First-principles data

We ran GGA-PBE on hexagonal La2O3 [P-3m1] and found that its static permittivity is 31. Measurements on La2O3 (P-3m1) find a static permittivity of 30 (approximate).